Calculated properties

Q: What does HSE06 give for the Cu–N complex (Cu_i–N_O) in sapphire (aluminium oxide) (charge +1, spin 1/2, about C1 symmetry, nucleus: O with 4 Al at 1.89 to 2.06 Å and 1 Cu at 2.03 Å, 2.03 Å from the atom with the most spin)?
A: The ¹⁷O hyperfine coupling (Axx + Ayy + Azz)/3 is -20.7 MHz, the anisotropic part b of the ¹⁷O hyperfine interaction (A∥ = a_iso + 2b) is -7.63 MHz, the oxygen-17 quadrupole coupling constant (QCC) is 1.82 MHz, the quadrupole asymmetry parameter is 0.31, the Voronoi spin population of the atom is 0.037 electrons and the integrated s spin density inside the atomic PAW sphere is 0.003 electrons.

Task: estimate the DD-PBE0 on HSE06 geometries result for the Mg–C complex (Mg_Hf–C_O) in baddeleyite-type hafnium dioxide (charge -1, spin 1/2, on the O site with 3 Hf at a mean 2.08 Å, about C1 symmetry, nucleus: O with 4 Hf at 2.11 to 2.28 Å, 2.54 Å from the atom with the most spin) (remark: this charge is never the stable one).
Answer: ¹⁷O hyperfine coupling (Axx + Ayy + Azz)/3 -15.8 MHz, anisotropic part b of the ¹⁷O hyperfine interaction (A∥ = a_iso + 2b) -4.53 MHz and Voronoi spin population of the atom 0.034 electrons